First-principles data

Within DFT (PBEsol), TiCo<sub>6</sub>P<sub>4</sub> (P-6m2, hexagonal) is found to have a density of states within about 0.4 eV of the Fermi level of 0.796 states/eV per atom.
In<sub>Ni</sub> in CuAl2-type Ta<sub>2</sub>Ni (1 in 8) was studied in r2SCAN+rVV10, where its density of states within about 0.4 eV of the Fermi level equals 0.825 states/eV per atom.
MgRh<sub>2</sub>Al (P4/mmm, tetragonal) was studied in r2SCAN+SOC, where its density of states within about 0.4 eV of the Fermi level equals 0.293 states/eV per atom.
Ag substituting for Pd (next to 4 Al and 8 Pd) in TaPd6Al (P4/mmm) (1 in 24) was studied in rMS-RPBEl, where its density of states within about 0.4 eV of the Fermi level equals 0.333 states/eV per atom.